Computed values

With DFT-PBEsol, we obtain for a neutral O interstitial in YInN2 in R-3m (28-atom cell) a maximum atomic displacement in the host lattice of 0.526 Å.